According to PBE+D3(BJ), a neutral O interstitial (Oᵢ) in alpha-titanium tribromide (32-atom supercell) has a maximum host-atom displacement of 1.478 Å.
At the DFT (PBE) level, neutral antisite B on the P sublattice (BP) in BAlPSb [Pmm2, #25] (32-atom supercell) shows a maximum host-atom displacement of 0.329 Å.
According to r2SCAN meta-GGA, a neutral Sb interstitial (Sbᵢ) in Zr₄GeSb₇ [Pm, #6] (24-atom supercell) has a maximum host-atom displacement of 2.237 Å.
At the DFT (PBE) level, a neutral Co interstitial (Coᵢ) in CoCuSi₄ [R3̄m, #166] (24-atom supercell) shows a maximum host-atom displacement of 2.372 Å.
According to DFT (PBEsol), a neutral H interstitial (Hᵢ) in tungsten(VI) oxide (WO₃) [Pm3̄m, #221] (32-atom supercell) has a maximum host-atom displacement of 0.002 Å.
According to DFT-LDA, a neutral H interstitial in HfZrCN [R3m] (28-atom cell) has a maximum host-atom displacement of 0.093 Å.
According to DFT (PBE), a neutral Cu interstitial in SiGe [I-4m2] (30-atom cell) has a maximum host-atom displacement of 0.081 Å.